Relaxed structures from a DFT study of interstitial C near the interface of SiO2 on 4H-SiC(11-20)

They can include metastable forms and reference structures, such as a clean host or a free molecule. Learned potentials proposed many of the starting structures, and made any amorphous part.

A periodic cell (C81H4O57Si106, charge +2), relaxed in r2SCAN:
248
Lattice="10.6618 0 0 0 10.0772 0 0.455 0.5969 26.1351" pbc="T T T"
C 8.086 2.12 0.524
Si 2.787 0.194 0.613
C 2.815 2.118 0.579
C 4.555 7.117 0.629
Si 4.569 5.221 0.708
C 6.367 9.621 0.685
Si 8.099 0.246 0.774
Si 1.01 2.662 0.78
Si 6.314 2.757 0.761
C 0.93 4.556 0.786
C 6.345 4.654 0.765
Si 9.916 5.357 0.792
C 10.044 7.229 0.768
C 1.07 9.536 0.758
Si 1.174 7.689 0.888
Si 6.224 7.795 0.883
Si 0.117 0.199 2.239
Si 5.412 0.217 2.242
Si 3.681 2.708 2.189
Si 9.01 2.751 2.151
C 3.687 4.592 2.229
C 7.27 7.139 2.219
C 3.654 9.656 2.197
C 0.107 2.08 2.265
C 5.451 2.092 2.261
C 9.012 4.646 2.266
Si 1.906 5.187 2.294
Si 7.24 5.244 2.293
Si 3.695 7.759 2.277
Si 9.06 7.801 2.261
C 9.003 9.68 2.257
C 1.979 7.059 2.368
C 2.782 2.09 3.737
C 8.12 2.113 3.723
Si 2.778 0.2 3.763
Si 8.118 0.223 3.79
Si 0.999 2.706 3.805
Si 6.343 2.717 3.797
C 1.008 4.587 3.816
C 6.341 4.607 3.798
Si 4.567 5.226 3.787
Si 9.901 5.233 3.816
C 4.601 7.129 3.775
C 9.906 7.135 3.795
Si 1.027 7.745 3.835
Si 6.357 7.769 3.809
C 1.013 9.632 3.77
C 6.343 9.647 3.752
Si 0.12 0.19 5.325
Si 5.447 0.195 5.315
C 0.116 2.079 5.328
C 5.451 2.086 5.317
Si 3.671 2.707 5.301
Si 9.006 2.714 5.306
C 3.676 4.597 5.313
C 9.008 4.6 5.332
Si 1.901 5.223 5.347
Si 7.234 5.227 5.339
C 1.91 7.119 5.349
C 7.247 7.124 5.313
Si 3.682 7.749 5.323
Si 9.018 7.756 5.335
C 3.673 9.637 5.295
C 9.001 9.645 5.314
Si 2.782 0.186 6.848
C 2.782 2.079 6.833
C 8.113 2.083 6.841
C 4.572 7.117 6.841
C 6.338 9.632 6.842
Si 8.114 0.19 6.859
Si 1.005 2.702 6.873
Si 6.337 2.705 6.865
C 1.01 4.59 6.872
C 6.341 4.593 6.861
Si 4.566 5.222 6.859
Si 9.899 5.224 6.872
C 9.902 7.12 6.86
Si 1.015 7.743 6.879
Si 6.344 7.746 6.856
C 1.006 9.631 6.856
C 5.445 2.075 8.395
C 10.774 2.075 8.409
Si 3.667 2.697 8.382
Si 9 2.701 8.396
C 3.676 4.585 8.388
C 9.007 4.588 8.396
Si 1.901 5.217 8.411
Si 7.233 5.219 8.4
C 1.905 7.113 8.4
C 7.237 7.113 8.378
Si 3.679 7.736 8.38
Si 9.01 7.74 8.398
C 3.669 9.624 8.378
C 8.999 9.628 8.389
Si 5.444 10.258 8.389
Si 10.775 10.26 8.402
C 2.772 2.063 9.905
C 8.105 2.07 9.932
Si 6.329 2.693 9.944
C 1.013 4.58 9.946
C 6.344 4.58 9.933
Si 4.569 5.209 9.927
Si 9.901 5.213 9.932
C 4.575 7.102 9.896
C 9.906 7.108 9.926
Si 1.014 7.735 9.935
Si 6.349 7.734 9.913
C 0.996 9.626 9.939
C 6.33 9.622 9.922
Si 2.773 10.249 9.921
Si 8.107 10.252 9.929
Si 0.998 2.694 9.958
Si 3.652 2.68 11.438
C 7.263 7.103 11.433
Si 3.684 7.714 11.421
C 5.429 2.067 11.485
C 10.756 2.079 11.52
Si 8.987 2.69 11.474
C 3.678 4.561 11.459
C 9.017 4.577 11.465
Si 1.912 5.208 11.482
Si 7.241 5.206 11.464
C 1.91 7.102 11.459
Si 9.032 7.733 11.465
C 3.659 9.603 11.455
C 8.99 9.62 11.464
Si 5.424 10.253 11.458
Si 10.763 10.258 11.485
C 2.718 2.03 12.917
C 4.632 7.031 12.885
Si 6.364 7.736 12.934
C 8.07 2.039 13.011
Si 6.314 2.683 13.042
C 6.361 4.564 13.018
Si 4.58 5.155 12.998
Si 9.932 5.219 12.982
C 9.932 7.103 13.013
Si 1.048 7.735 13.004
C 0.978 9.611 13.024
C 6.287 9.626 12.989
Si 2.744 10.23 12.987
Si 8.066 10.219 12.996
Si 1.003 2.716 13.071
C 1.061 4.612 13.056
Si 3.548 2.588 14.441
Si 3.827 7.672 14.369
Si 8.958 2.711 14.463
C 9.018 4.591 14.5
Si 7.269 5.287 14.49
C 7.243 7.146 14.474
C 2.049 7.191 14.516
Si 9 7.686 14.535
C 3.699 9.514 14.473
C 8.967 9.543 14.483
Si 10.678 10.198 14.529
C 5.336 2.036 14.571
C 10.708 2.016 14.605
C 3.704 4.494 14.583
Si 1.969 5.312 14.6
Si 5.424 10.219 14.574
H 8.465 9.923 15.381
H 2.852 2.081 15.639
O 4.716 7.243 15.71
O 0.94 5.042 15.837
O 6.17 9.448 15.83
O 3.024 9.472 15.796
O 5.454 2.696 15.885
O 6.419 5.008 15.859
Si 9.993 5.287 15.935
O 9.661 6.899 15.881
Si 6.249 7.799 15.899
Si 1.768 8.383 15.925
O 0.525 9.432 15.901
O 8.447 2.308 15.999
O 0.341 2.388 16.026
Si 4.97 4.289 15.968
Si 9.689 2.766 16.958
O 9.612 4.378 17.259
O 1.68 7.537 17.308
O 4.338 4.651 17.405
O 6.881 7.438 17.355
O 9.691 1.963 18.37
Si 7.117 8.102 18.786
O 8.632 8.814 18.757
Si 4.549 4.261 18.938
Si 1.844 7.741 18.876
O 3.402 8.04 19.128
O 5.911 9.124 19.11
O 3.966 2.797 19.203
O 0.695 8.922 19.224
O 6.115 4.269 19.322
Si 9.901 9.438 19.426
O 3.701 10.42 19.662
Si 4.459 9.039 19.827
Si 9.291 2.087 19.94
O 3.772 5.293 19.892
O 1.47 6.544 19.894
O 7.21 7.053 19.981
Si 3.291 1.765 20.208
O 1.687 1.97 20.231
O 7.747 2.407 20.17
O 9.618 0.537 20.432
Si 6.877 3.693 20.622
O 10.155 3.115 20.802
Si 2.521 5.689 20.817
O 7.792 4.872 21.227
Si 1.015 2.959 21.324
O 1.726 4.406 21.372
Si 7.272 6.377 21.439
O 4.653 8.621 21.37
O 3.699 1.911 21.759
O 5.846 3.296 21.773
O 3.143 6.548 22.047
C 1.09 9.156 22.148
O 5.832 6.447 22.186
O 8.386 7.132 22.335
Si 4.506 7.37 22.384
Si 4.959 2.305 22.665
O 1.074 2.285 22.8
O 1.983 9.39 22.791
O 5.78 0.983 23.041
O 7.59 9.374 23.427
Si 8.374 8.009 23.671
O 8.076 1.892 23.93
O 4.46 7.918 23.902
Si 7.008 0.676 24.028
O 4.506 3.015 24.019
O 10.019 3.679 24.011
O 9.922 8.246 24.092
Si 0.865 3.121 24.172
O 2.186 4.069 24.347
O 7.611 4.425 24.393
Si 8.654 3.176 24.738
O 7.541 7.22 24.898
Si 3.604 3.732 25.131
Si 3.945 8.389 25.35
Si 7.803 5.663 25.421
O 4.286 5.164 25.526
Si 10.275 9.002 25.483
O 0.929 9.98 25.527
O 3.836 10.019 25.462
O 6.351 10.637 25.525
O 0.759 2.463 25.649
O 9.084 10.093 25.602
H 5.975 2.962 25.737
O 9.403 5.607 25.669
O 2.471 7.764 25.692
H 1.902 5.553 26.047

A periodic cell (C81H4O57Si106, charge +1, net moment 1 μB), relaxed in r2SCAN:
248
Lattice="10.6618 0 0 0 10.0772 0 0.455 0.5969 26.1351" pbc="T T T"
C 8.088 2.133 0.524
Si 2.797 0.17 0.617
C 2.812 2.095 0.581
C 6.402 9.537 0.637
Si 8.1 0.236 0.733
Si 4.558 5.205 0.723
C 4.541 7.093 0.651
Si 6.332 7.64 0.668
Si 1.008 2.649 0.775
Si 6.314 2.742 0.774
C 0.923 4.546 0.783
C 6.324 4.614 0.821
Si 9.911 5.364 0.796
C 10.043 7.235 0.769
C 1.081 9.528 0.764
Si 1.172 7.682 0.899
Si 9.01 2.745 2.145
Si 0.118 0.186 2.234
Si 5.434 0.164 2.178
Si 3.685 2.682 2.187
C 3.675 4.566 2.24
C 7.26 7.122 2.222
C 3.664 9.631 2.193
C 9.005 9.674 2.234
C 0.108 2.069 2.265
C 5.45 2.052 2.259
C 9.015 4.634 2.273
Si 1.902 5.175 2.294
Si 7.238 5.238 2.316
Si 3.712 7.727 2.252
Si 9.034 7.786 2.255
C 1.978 7.045 2.376
C 2.784 2.071 3.739
C 8.123 2.101 3.723
C 6.348 9.628 3.731
Si 2.791 0.179 3.75
Si 8.118 0.208 3.768
Si 1.003 2.692 3.799
Si 6.341 2.695 3.788
C 1.007 4.573 3.821
C 6.339 4.584 3.816
Si 4.568 5.211 3.785
Si 9.902 5.225 3.813
C 4.603 7.111 3.774
C 9.907 7.126 3.793
Si 1.028 7.731 3.829
Si 6.369 7.745 3.77
C 1.018 9.62 3.768
Si 0.125 0.178 5.314
Si 5.455 0.177 5.291
C 0.119 2.069 5.328
C 5.455 2.07 5.317
Si 3.676 2.693 5.295
Si 9.008 2.704 5.297
C 3.679 4.583 5.318
C 9.01 4.59 5.334
Si 1.905 5.213 5.342
Si 7.234 5.218 5.34
C 1.915 7.108 5.349
C 7.245 7.114 5.311
Si 3.691 7.734 5.31
Si 9.015 7.744 5.325
C 3.68 9.623 5.291
C 9.005 9.635 5.304
Si 2.791 0.176 6.837
Si 8.12 0.181 6.845
C 2.788 2.07 6.834
C 8.118 2.075 6.841
C 4.578 7.108 6.841
Si 6.352 7.736 6.845
C 6.344 9.624 6.835
Si 1.01 2.695 6.866
Si 6.342 2.695 6.858
C 1.015 4.582 6.874
C 6.346 4.584 6.868
Si 4.572 5.214 6.855
Si 9.903 5.218 6.866
C 9.907 7.114 6.858
Si 1.022 7.736 6.871
C 1.013 9.624 6.852
C 5.452 2.069 8.396
C 10.781 2.072 8.409
Si 3.674 2.692 8.377
Si 9.007 2.697 8.388
C 3.683 4.58 8.392
C 9.014 4.584 8.396
Si 1.909 5.213 8.405
Si 7.24 5.215 8.398
C 1.914 7.109 8.398
C 7.244 7.109 8.38
Si 3.689 7.731 8.374
Si 9.018 7.736 8.391
C 3.679 9.619 8.376
C 9.008 9.625 8.384
Si 5.454 10.252 8.38
Si 10.784 10.256 8.393
C 2.781 2.062 9.906
C 8.114 2.07 9.93
Si 6.339 2.692 9.939
C 1.023 4.58 9.946
C 6.354 4.58 9.938
Si 4.579 5.208 9.926
Si 9.911 5.214 9.926
C 4.587 7.101 9.897
C 9.917 7.108 9.924
Si 1.026 7.735 9.929
Si 6.361 7.732 9.913
C 1.008 9.626 9.934
C 6.341 9.621 9.921
Si 2.785 10.247 9.915
Si 8.118 10.252 9.921
Si 1.007 2.694 9.953
Si 3.663 2.683 11.435
C 7.277 7.106 11.441
Si 3.699 7.715 11.422
C 5.439 2.068 11.486
C 10.768 2.083 11.519
Si 8.998 2.695 11.467
C 3.691 4.564 11.463
C 9.029 4.581 11.462
Si 1.924 5.212 11.478
Si 7.253 5.21 11.465
C 1.924 7.106 11.454
Si 9.046 7.738 11.461
C 3.674 9.605 11.452
C 9.004 9.624 11.459
Si 5.439 10.253 11.457
Si 10.778 10.262 11.478
C 2.732 2.037 12.92
C 4.651 7.036 12.891
Si 6.384 7.739 12.949
C 8.079 2.047 13.006
Si 6.326 2.689 13.037
C 6.374 4.569 13.024
Si 4.595 5.16 13.002
Si 9.946 5.231 12.976
C 9.948 7.114 13.01
Si 1.066 7.745 12.998
C 0.996 9.622 13.016
C 6.305 9.63 12.991
Si 2.764 10.236 12.981
Si 8.083 10.227 12.991
Si 1.013 2.727 13.069
C 1.076 4.622 13.054
Si 3.558 2.598 14.444
Si 3.857 7.678 14.38
Si 8.968 2.729 14.454
C 9.033 4.608 14.49
Si 7.284 5.297 14.499
C 2.074 7.208 14.504
C 7.257 7.157 14.501
Si 9.018 7.7 14.536
C 3.725 9.526 14.466
C 8.982 9.556 14.477
Si 10.692 10.215 14.52
C 5.352 2.037 14.582
C 10.715 2.033 14.602
C 3.721 4.501 14.594
Si 1.986 5.328 14.598
Si 5.456 10.217 14.583
H 8.489 9.937 15.379
H 2.865 2.089 15.643
O 4.739 7.255 15.727
O 0.958 5.059 15.832
O 3.049 9.498 15.78
O 6.19 9.451 15.848
O 5.475 2.697 15.881
O 6.433 5.008 15.866
Si 10.011 5.307 15.927
O 9.689 6.919 15.871
Si 1.79 8.411 15.909
O 0.55 9.453 15.878
O 8.441 2.336 15.98
O 0.331 2.418 16.017
Si 4.982 4.293 15.988
Si 6.276 7.802 15.959
Si 9.674 2.795 16.958
O 9.606 4.414 17.239
O 1.736 7.555 17.266
O 4.363 4.62 17.434
O 6.892 7.442 17.43
O 9.65 2.033 18.36
Si 1.873 7.731 18.842
Si 7.179 8.09 18.885
O 8.673 8.78 18.852
Si 4.587 4.23 18.975
O 3.438 7.999 19.131
O 3.959 2.788 19.248
O 0.765 8.887 19.243
O 5.943 9.092 19.18
O 6.165 4.2 19.314
O 3.72 10.403 19.605
O 1.53 6.396 19.684
Si 4.465 9.021 19.839
Si 9.937 9.175 19.772
Si 9.318 2.042 19.936
O 3.863 5.275 19.952
Si 3.289 1.716 20.221
O 1.69 1.929 20.246
O 7.774 2.352 20.243
O 7.263 7.094 20.157
O 9.707 0.54 20.427
Si 6.882 3.63 20.651
O 10.164 3.122 20.772
Si 2.52 5.659 20.753
Si 1.009 2.941 21.313
O 1.757 4.371 21.338
O 7.724 4.84 21.308
C 9.946 8.109 21.404
O 4.603 8.639 21.4
Si 7.124 6.307 21.568
O 10.678 7.194 21.592
O 5.784 3.243 21.743
O 3.696 1.784 21.779
O 2.988 6.621 21.977
O 5.613 6.334 22.127
Si 4.379 7.364 22.373
Si 4.957 2.226 22.666
O 8.034 6.979 22.739
O 1.036 2.298 22.805
O 5.847 0.939 23.004
Si 8.84 8.329 23.024
O 7.901 9.592 23.168
O 8.043 2.046 23.929
O 4.383 7.884 23.896
Si 7.123 0.716 23.96
O 4.499 2.934 24.023
O 10.025 3.768 24.033
O 10.058 8.257 24.061
Si 0.849 3.146 24.172
O 2.202 4.053 24.343
O 7.587 4.582 24.436
Si 8.632 3.318 24.755
Si 3.616 3.692 25.129
Si 3.946 8.356 25.376
O 6.44 10.503 25.414
O 4.307 5.116 25.53
Si 7.759 5.802 25.523
O 7.448 7.435 25.456
Si 10.283 9.006 25.482
O 0.949 9.972 25.538
O 3.853 9.995 25.469
O 9.125 10.136 25.538
O 0.746 2.467 25.641
H 5.999 2.914 25.738
O 9.372 5.665 25.685
O 2.456 7.753 25.703
H 1.901 5.543 26.048

A periodic cell (C81H4O57Si106, charge +1, net moment 1 μB), relaxed in r2SCAN:
248
Lattice="10.6618 0 0 0 10.0772 0 0.455 0.5969 26.1351" pbc="T T T"
C 8.079 2.082 0.544
Si 2.766 0.173 0.606
C 2.806 2.106 0.583
C 6.34 4.641 0.743
Si 4.564 5.232 0.702
C 4.536 7.116 0.653
C 1.037 9.512 0.736
Si 8.064 0.213 0.815
Si 1.003 2.647 0.785
Si 6.301 2.74 0.772
C 0.907 4.54 0.783
Si 9.883 5.332 0.776
C 10.015 7.2 0.766
Si 6.306 7.765 0.788
C 6.332 9.642 0.769
Si 1.148 7.666 0.876
Si 0.101 0.177 2.234
Si 5.391 0.216 2.249
Si 3.674 2.707 2.192
Si 9 2.732 2.152
C 3.674 4.589 2.225
C 3.628 9.649 2.198
C 0.099 2.062 2.268
C 5.434 2.097 2.283
C 8.998 4.624 2.261
Si 1.893 5.184 2.286
Si 7.231 5.251 2.28
C 7.257 7.132 2.275
Si 3.695 7.744 2.254
Si 9.03 7.772 2.272
C 8.997 9.656 2.277
C 1.959 7.055 2.366
C 2.772 2.084 3.742
C 8.111 2.103 3.73
Si 2.767 0.19 3.757
Si 8.102 0.21 3.796
Si 0.992 2.697 3.802
Si 6.332 2.718 3.799
C 0.999 4.577 3.814
C 6.333 4.604 3.794
Si 4.56 5.226 3.778
Si 9.891 5.223 3.806
C 4.589 7.126 3.775
C 9.901 7.122 3.802
Si 1.017 7.734 3.829
Si 6.354 7.759 3.8
C 1.002 9.623 3.771
C 6.326 9.645 3.766
Si 0.111 0.183 5.319
Si 5.441 0.191 5.314
C 0.109 2.074 5.331
C 5.445 2.084 5.326
Si 3.666 2.705 5.298
Si 8.999 2.709 5.302
C 3.671 4.594 5.312
C 9.001 4.595 5.33
Si 1.896 5.22 5.339
Si 7.226 5.231 5.33
C 1.906 7.115 5.348
C 7.236 7.124 5.329
Si 3.679 7.745 5.313
Si 9.006 7.748 5.333
C 3.666 9.635 5.296
C 8.994 9.639 5.321
Si 2.779 0.185 6.842
C 2.779 2.079 6.837
C 8.11 2.082 6.846
C 4.57 7.118 6.84
C 6.334 9.633 6.848
Si 8.11 0.188 6.858
Si 1.002 2.701 6.869
Si 6.333 2.705 6.863
C 1.008 4.589 6.871
C 6.339 4.593 6.861
Si 4.564 5.223 6.852
Si 9.896 5.224 6.863
C 9.901 7.119 6.861
Si 1.013 7.742 6.871
Si 6.343 7.745 6.855
C 1.004 9.63 6.855
C 5.445 2.078 8.399
C 10.775 2.078 8.412
Si 3.667 2.7 8.378
Si 9 2.703 8.392
C 3.677 4.588 8.388
C 9.009 4.59 8.394
Si 1.903 5.22 8.403
Si 7.234 5.222 8.393
C 1.907 7.116 8.397
C 7.239 7.116 8.381
Si 3.681 7.739 8.373
Si 9.012 7.742 8.393
C 3.67 9.627 8.377
C 9.001 9.631 8.391
Si 5.445 10.261 8.386
Si 10.776 10.262 8.397
C 2.776 2.07 9.908
C 8.109 2.076 9.934
Si 6.334 2.699 9.94
C 1.019 4.586 9.945
C 6.35 4.586 9.931
Si 4.575 5.215 9.922
Si 9.907 5.219 9.924
C 4.582 7.108 9.892
C 9.914 7.113 9.922
Si 1.021 7.74 9.927
Si 6.355 7.739 9.907
C 1.001 9.632 9.937
C 6.335 9.628 9.92
Si 2.778 10.255 9.915
Si 8.112 10.258 9.926
Si 1.003 2.7 9.956
Si 3.659 2.69 11.436
C 7.276 7.112 11.426
Si 3.695 7.723 11.415
C 3.669 9.613 11.449
C 5.436 2.076 11.484
C 10.764 2.088 11.523
Si 8.995 2.699 11.472
C 3.688 4.571 11.46
C 9.027 4.586 11.461
Si 1.922 5.216 11.476
Si 7.251 5.216 11.456
C 1.921 7.111 11.451
Si 9.043 7.742 11.457
C 9 9.629 11.461
Si 5.434 10.263 11.45
Si 10.772 10.267 11.481
C 2.729 2.044 12.921
C 4.649 7.042 12.878
Si 6.381 7.749 12.922
C 8.081 2.052 13.012
Si 6.326 2.696 13.036
C 6.375 4.576 13.012
Si 4.594 5.167 12.996
Si 9.947 5.231 12.974
C 9.95 7.115 13.005
Si 1.065 7.748 12.994
C 0.991 9.625 13.02
C 6.301 9.638 12.979
Si 2.757 10.243 12.978
Si 8.08 10.232 12.992
Si 1.012 2.728 13.074
C 1.077 4.624 13.054
Si 3.561 2.606 14.443
Si 3.854 7.688 14.362
Si 8.969 2.726 14.465
C 9.035 4.605 14.489
Si 7.291 5.305 14.476
C 2.074 7.208 14.5
C 7.264 7.164 14.457
Si 9.021 7.7 14.526
C 3.72 9.531 14.455
C 8.983 9.557 14.479
Si 10.694 10.211 14.529
C 10.718 2.03 14.614
C 5.348 2.053 14.563
C 3.724 4.511 14.594
Si 1.987 5.329 14.596
Si 5.439 10.239 14.556
H 8.485 9.933 15.38
H 2.869 2.101 15.644
O 4.75 7.273 15.706
O 6.451 5.025 15.847
O 0.958 5.059 15.832
O 3.046 9.5 15.776
O 6.189 9.481 15.814
O 5.481 2.708 15.877
Si 10.009 5.3 15.926
O 9.684 6.913 15.867
Si 6.286 7.835 15.883
Si 1.799 8.404 15.904
O 0.547 9.434 15.89
O 8.45 2.332 15.998
O 0.34 2.405 16.035
Si 5.007 4.302 15.972
Si 9.684 2.782 16.976
O 9.619 4.404 17.249
O 1.78 7.538 17.269
O 6.98 7.503 17.311
O 4.446 4.657 17.439
O 9.664 2.007 18.384
Si 2.008 7.696 18.831
Si 7.215 8.025 18.8
Si 4.679 4.181 18.947
O 8.772 8.572 18.964
O 3.57 7.997 19.073
O 3.931 2.784 19.152
O 6.073 9.106 19.18
O 6.243 4.025 19.309
O 0.872 8.842 19.268
O 3.843 10.396 19.601
O 1.676 6.405 19.75
O 7.066 6.825 19.845
Si 4.584 9.012 19.82
Si 10.037 9.11 19.761
Si 9.387 1.978 19.971
O 4.02 5.234 19.97
Si 3.356 1.707 20.174
O 1.748 1.842 20.239
O 7.86 2.275 20.349
O 9.768 10.52 20.432
Si 6.974 3.581 20.684
O 10.256 3.044 20.798
Si 2.678 5.599 20.771
Si 1.113 2.878 21.314
O 1.861 4.315 21.296
O 7.827 4.835 21.259
C 10.4 7.916 21.296
Si 7.234 6.327 21.362
O 4.673 8.615 21.378
O 3.773 1.873 21.717
O 5.9 3.272 21.821
O 3.171 6.525 22.009
O 0.384 7.303 21.973
O 8.357 7.286 22.084
O 5.841 6.428 22.172
Si 4.52 7.358 22.39
Si 4.981 2.285 22.686
O 1.155 2.251 22.81
O 5.776 0.967 23.097
O 7.474 9.288 23.474
Si 8.278 7.927 23.593
O 8.129 1.764 23.937
O 4.425 7.904 23.898
O 4.464 3.013 24.004
O 10.02 3.593 24.003
Si 6.99 0.618 24.09
O 9.801 8.209 24.09
Si 0.879 3.082 24.176
O 2.167 4.071 24.357
O 7.599 4.241 24.416
O 7.441 6.873 24.477
Si 8.676 3.052 24.761
Si 3.592 3.728 25.14
Si 7.776 5.553 25.351
Si 3.943 8.36 25.373
O 4.275 5.156 25.525
Si 10.204 8.961 25.484
O 0.876 9.933 25.505
O 3.814 9.997 25.454
O 9.375 5.587 25.643
O 9.04 10.07 25.633
O 6.335 10.651 25.579
O 0.772 2.428 25.653
O 2.454 7.741 25.686
H 5.936 2.933 25.771
H 1.882 5.536 26.046

A periodic cell (C81H4O57Si106), relaxed in r2SCAN:
248
Lattice="10.6618 0 0 0 10.0772 0 0.455 0.5969 26.1351" pbc="T T T"
C 8.088 2.105 0.523
Si 2.804 0.139 0.599
C 2.825 2.078 0.577
Si 8.099 0.21 0.727
Si 4.571 5.2 0.745
C 4.551 7.077 0.664
C 10.035 7.217 0.715
Si 6.341 7.616 0.662
C 1.076 9.508 0.742
C 6.396 9.516 0.659
Si 1.021 2.634 0.781
Si 6.322 2.721 0.783
C 0.931 4.529 0.787
C 6.334 4.591 0.821
Si 9.916 5.345 0.778
Si 1.164 7.662 0.867
Si 9.017 2.724 2.133
Si 5.442 0.141 2.192
Si 0.123 0.167 2.22
Si 3.696 2.664 2.187
C 7.268 7.104 2.22
Si 3.714 7.714 2.247
Si 9.043 7.767 2.224
C 3.666 9.616 2.191
C 9.01 9.654 2.23
C 5.457 2.03 2.269
C 0.117 2.051 2.267
C 3.684 4.549 2.253
C 9.025 4.616 2.264
Si 1.911 5.162 2.291
Si 7.248 5.22 2.31
C 1.976 7.034 2.358
Si 2.796 0.165 3.745
C 2.792 2.056 3.741
C 8.133 2.084 3.72
C 6.356 9.611 3.741
Si 8.127 0.19 3.763
Si 1.011 2.677 3.797
Si 6.351 2.679 3.788
C 1.017 4.559 3.819
C 6.35 4.569 3.815
Si 4.578 5.196 3.789
Si 9.911 5.209 3.803
C 4.609 7.097 3.772
C 9.915 7.111 3.774
Si 1.035 7.716 3.816
Si 6.378 7.728 3.766
C 1.025 9.605 3.761
Si 0.135 0.164 5.308
Si 5.465 0.163 5.293
C 0.13 2.055 5.327
C 5.465 2.056 5.319
Si 3.686 2.679 5.293
Si 9.019 2.689 5.291
C 3.689 4.569 5.321
C 9.021 4.577 5.329
Si 1.915 5.2 5.339
Si 7.246 5.204 5.335
C 1.923 7.095 5.342
C 7.256 7.1 5.308
Si 3.7 7.721 5.307
Si 9.026 7.73 5.312
C 3.689 9.61 5.29
C 9.016 9.621 5.301
Si 2.801 0.163 6.837
Si 8.131 0.169 6.842
C 2.799 2.058 6.834
C 8.13 2.063 6.837
C 4.589 7.097 6.84
C 9.918 7.102 6.849
Si 6.363 7.724 6.842
C 1.024 9.611 6.849
C 6.355 9.611 6.835
Si 1.022 2.682 6.863
Si 6.353 2.683 6.856
C 1.027 4.571 6.871
C 6.358 4.572 6.865
Si 4.583 5.202 6.855
Si 9.915 5.206 6.859
Si 1.033 7.723 6.867
C 5.465 2.059 8.394
C 10.794 2.061 8.404
Si 3.687 2.681 8.376
Si 9.019 2.686 8.385
C 3.696 4.569 8.39
C 9.028 4.574 8.391
Si 1.922 5.203 8.404
Si 7.253 5.204 8.394
C 1.925 7.099 8.399
C 7.257 7.099 8.376
Si 3.701 7.721 8.375
Si 9.031 7.726 8.385
C 3.69 9.609 8.377
C 9.02 9.614 8.381
Si 5.466 10.241 8.38
Si 10.797 10.244 8.391
C 2.796 2.054 9.904
C 8.128 2.061 9.925
Si 1.022 2.685 9.948
Si 6.352 2.683 9.938
C 1.038 4.573 9.944
C 6.368 4.571 9.931
Si 4.593 5.199 9.925
Si 9.925 5.205 9.922
C 4.598 7.093 9.898
C 9.93 7.1 9.919
Si 1.04 7.725 9.935
Si 6.373 7.724 9.91
C 1.02 9.617 9.932
C 6.353 9.613 9.918
Si 2.799 10.238 9.919
Si 8.13 10.243 9.92
Si 3.679 2.675 11.435
C 7.288 7.1 11.434
Si 3.712 7.709 11.428
C 5.455 2.062 11.481
C 10.784 2.075 11.506
Si 9.013 2.687 11.463
C 3.707 4.557 11.459
C 9.046 4.575 11.455
Si 1.941 5.207 11.479
Si 7.267 5.202 11.458
C 1.938 7.1 11.466
Si 9.059 7.731 11.458
C 3.687 9.599 11.458
C 9.016 9.618 11.456
Si 5.451 10.247 11.457
Si 10.792 10.253 11.476
C 2.749 2.03 12.915
C 4.654 7.034 12.899
Si 6.391 7.735 12.942
C 8.096 2.043 12.998
Si 6.342 2.682 13.039
C 6.39 4.565 13.011
Si 4.609 5.156 13.001
Si 9.966 5.226 12.97
C 9.965 7.109 13.002
Si 1.083 7.74 13.024
C 1.009 9.614 13.012
C 6.315 9.625 12.988
Si 2.774 10.228 12.996
Si 8.095 10.223 12.991
Si 1.032 2.72 13.052
C 1.096 4.619 13.053
Si 3.58 2.589 14.441
Si 8.993 2.725 14.444
Si 3.86 7.677 14.4
C 9.057 4.605 14.477
Si 7.311 5.294 14.477
C 7.277 7.151 14.475
Si 9.032 7.7 14.525
C 3.729 9.518 14.492
C 9.002 9.555 14.472
Si 10.713 10.214 14.515
C 5.369 2.033 14.569
C 10.74 2.034 14.566
C 3.74 4.493 14.585
Si 2.006 5.324 14.607
C 2.08 7.207 14.56
Si 5.46 10.213 14.584
H 8.51 9.929 15.378
H 2.885 2.076 15.636
O 4.769 7.242 15.722
O 6.47 4.991 15.84
O 0.976 5.066 15.839
O 6.214 9.444 15.83
O 3.083 9.471 15.828
O 5.482 2.69 15.883
Si 10.028 5.314 15.919
O 9.71 6.924 15.854
Si 6.307 7.793 15.939
O 0.58 9.475 15.874
O 8.496 2.328 15.976
O 0.387 2.454 15.953
Si 5.017 4.289 15.971
Si 1.798 8.411 16.008
Si 9.749 2.802 16.929
O 9.625 4.417 17.222
O 4.415 4.678 17.4
O 6.978 7.412 17.364
O 1.666 7.672 17.438
O 9.861 2.033 18.305
Si 7.021 8.073 18.849
Si 4.483 4.268 18.945
Si 1.539 7.976 19.032
O 5.594 8.811 18.963
O 8.303 9.05 18.97
O 3.748 2.849 19.099
O 10.934 8.948 19.271
O 6.008 4.159 19.441
O 2.946 8.656 19.392
Si 9.328 1.791 19.816
O 3.68 5.367 19.801
O 1.406 6.636 19.949
Si 9.556 9.544 19.898
O 7.809 2.351 19.979
Si 4.375 9.073 19.968
O 4.32 0.578 20.143
O 7.131 7.041 20.074
Si 3.41 1.86 20.31
O 1.8 1.718 20.371
Si 6.998 3.603 20.596
O 10.153 2.738 20.842
Si 2.415 5.657 20.77
O 7.886 4.844 21.125
O 1.606 4.309 21.167
Si 1.02 2.797 21.314
O 4.641 8.377 21.389
O 9.453 9.011 21.42
Si 7.25 6.283 21.494
O 3.76 2.432 21.779
O 6.192 3.169 21.903
O 3.086 6.35 22.09
O 5.778 6.197 22.203
C 1.739 9.173 22.194
Si 4.475 7.146 22.416
O 8.244 7.011 22.541
Si 5.064 2.389 22.714
O 1.104 2.265 22.845
Si 8.858 8.479 22.809
O 2.35 9.768 22.929
O 5.674 0.943 23.082
O 7.69 9.47 23.301
O 7.963 1.978 23.948
O 4.438 7.761 23.917
O 10.056 8.374 23.91
Si 6.993 0.667 23.988
O 10.002 3.674 24.015
O 4.63 3.092 24.082
Si 0.852 3.118 24.184
O 2.203 4.037 24.354
O 7.588 4.55 24.427
Si 8.598 3.253 24.733
Si 3.622 3.723 25.147
Si 3.963 8.299 25.364
Si 10.27 8.991 25.389
Si 7.772 5.769 25.511
O 7.453 7.395 25.466
O 3.853 9.939 25.467
O 0.945 9.955 25.52
O 9.12 10.12 25.538
O 6.372 10.531 25.483
O 4.26 5.158 25.576
O 0.749 2.455 25.658
O 9.386 5.619 25.669
O 2.461 7.718 25.686
H 6 2.903 25.758
H 1.911 5.527 26.054
